When FeKO6Cl (P312, #149) (P = 5 GPa) is calculated with B1WC, the calculated bandgap is 2.41 eV. When CTe2 (P42/mnm, #136) is calculated with DFT-LDA, the calculated bandgap is 1.35 eV. We ran DFT (PBEsol) on Ni6FeHf (P4/mmm, #123) (+2% [001] uniaxial strain) and found that its calculated bandgap is 0.00 eV. We ran GW (G₀W₀@r2SCAN) on Al4Se4TeS (Pmm2) (+3% biaxial strain in the (100) plane) and found that its calculated bandgap is 3.78 eV. We ran HSE06 hybrid DFT on Mn5VTa4 (P4/mmm, #123) ((001) biaxial strain, ε∥ = +2%, ε⊥ = 0) and found that its calculated bandgap is 0.00 eV. We ran r2SCAN+rVV10 on SnCl3F3Si (C2/m, #12) and found that its calculated bandgap is 3.63 eV. When FeCo2PtN (P4/mmm) (at 12 GPa) is calculated with DFT (PBEsol), the calculated bandgap is 0.00 eV. We ran RS-DDH on ordered CdSe0.5Te0.5 (P3m1, #156) and found that its calculated bandgap is 1.09 eV.